Simulation summary

We ran DFT (PBEsol) on Ta<sub>2</sub>CoAl<sub>3</sub> (No. 166) (external pressure of 7.5 GPa) and found that its theoretical E<sub>g</sub> is 0.0 eV.
We ran DFT (PBEsol) on Mg2As2S4BrCl (Cm) and found that its formation energy per atom is -0.9 eV per atom.
When Cd<sub>3</sub>Hg<sub>2</sub>SeTe<sub>4</sub> (No. 119) is calculated with Stillinger-Weber (force field), the bulk modulus B<sub>0</sub> is 44 GPa.
We ran DFT (PBEsol) on Zr<sub>2</sub>Zn (No. 12) and found that its atomic volume is 20 Å3/atom.
We ran BEEF-vdW on LiSr<sub>2</sub>AgP<sub>2</sub> (No. 187) and found that its single-crystal elastic constant C33 is 70.58 GPa, its single-crystal elastic constant C44 is 31.56 GPa, its Poisson's ratio from the Hill-averaged bulk and shear moduli is 0.213, its isotropic aggregate V<sub>P</sub> is 4.714 km s⁻¹, its polycrystalline transverse sound velocity is 2.846 km s⁻¹ and its Debye temperature from elastic constants is 327.9 K.
When Ba<sub>3</sub>SrTa<sub>2</sub>O<sub>9</sub> (No. 164) (biaxially strained by -2% in the (0001) plane) is calculated with DFT (r2SCAN), the lowest zone-center optical phonon frequency (negative if imaginary) is -81.16 1/cm, the mean clamped-ion dielectric constant is 4.079, the zero-frequency electronic refractive index (directional average) is 2.020 and the n<sub>e</sub> − n<sub>o</sub> is -0.057.
We ran rVV10 on Cu<sub>5</sub>SbTe<sub>2</sub> (No. 139) and found that its density of electronic states g(E) within roughly 0.2 eV on either side of the Fermi level is 0.406 states/eV per atom, its Voigt–Reuss–Hill shear modulus is 17.75 GPa, its Hill-averaged Young's modulus is 47.13 GPa, its single-crystal elastic constant C11 is 82.75 GPa, its single-crystal elastic constant C12 is 37.07 GPa and its single-crystal elastic constant C13 is 31.87 GPa.
When Ti<sub>6</sub>HfNb<sub>2</sub>In<sub>3</sub> (No. 65) (biaxially strained by -2.4% in the (001) plane) is calculated with HSE12+SOC, the density of electronic states g(E) within roughly 0.4 eV on either side of the Fermi level is 0.618 states/eV per atom, the strain energy is 11.42 meV atom⁻¹ and the half-trace of the in-plane stress tensor (compression negative) is -4.037 GPa.